Simulation summary

BaIn2O4 (Fd-3m)
functional: LDA
remark: doubtful
hole eff. mass (directional harmonic avg.): 4.173 m_0

BrFr6IO2 (P-6m2)
functional: r2SCAN+D3(BJ)-ATM
remark: doubtful: it includes the strain energy of another functional's geometry
energy of mixing ΔE_mix (reference states: Fr3OI and Fr3OBr, both in space group P63/mmc): 2.229 meV/atom

MoRuTaV (P4mm)
functional: TPSS
theoretical band gap: 0.00 eV

Mo2Si8TiW (Pmmm)
functional: r2SCAN+SOC
E_form: -0.40 eV atom⁻¹

ordered HgSe0.75S0.25 (Amm2), uniaxially strained by -4.5% along [010], zero transverse strain
functional: PBEsol
remark: without LO-TO splitting
highest optical phonon frequency at Γ: 257 cm-1

La2InSi (P4/mmm)
functional: WC
E_form: -0.53 eV atom⁻¹

GeNaP (P3m1)
functional: PBEsol on HSE06 bands with spin–orbit coupling
one-third of the trace of the electron mobility tensor at room temperature: 227.4 cm2/V·s
electron mobility perpendicular to the c axis at room temperature: 268.2 cm2/V·s
c-axis electron mobility μ_n (300 K): 145.8 cm2/V·s
hole mobility μ_h at room temperature (averaged over directions): 29.28 cm2/V·s
basal-plane μ_p at room temperature: 4.954 cm2/V·s
μ_h (∥ c, 300 K): 77.93 cm2/V·s

N3Nb3PTa (Cm)
functional: PBEsol
E_form: -1.07 eV atom⁻¹